First-principles data

## CsTl<sub>2</sub>SF in P2<sub>1</sub>/m, no. 11
r2SCAN+rVV10 results
electrons per atom (filled shells, Cs 5p): 5.9
band centre from the valence band top (filled shells, Cs 5p): -8.21 eV
electrons per atom (filled shells, Tl 6s): 1.7
band centre from the valence band top (filled shells, Tl 6s): -4.70 eV
electrons per atom (filled shells, Tl 6p): 1.0
band centre from the valence band top (filled shells, Tl 6p): -2.69 eV

## Ca<sub>2</sub>MgZn<sub>4</sub>Si<sub>3</sub> in P-4m2, no. 115
DFT-r2SCAN results
mean Bader basin volume (Ca): 14.0 Å³
mean Bader basin volume (Mg): 6.6 Å³
mean Bader basin volume (Zn): 19.1 Å³
mean Bader basin volume (Si): 24.4 Å³